First-principles data

Task: estimate the r2SCAN result for AlRh (space group Pm-3m, No. 221) (shear plane (110), shear direction [1-11], remaining stresses zero).
Answer: shear stress based on instantaneous area at a shear strain γ of 21% 12.9 GPa, shear stress based on instantaneous area at a shear strain γ of 24.5% 13.8 GPa, shear stress based on instantaneous area at a shear strain γ of 28% 14.3 GPa and shear stress based on instantaneous area at a shear strain γ of 31.5% 13.9 GPa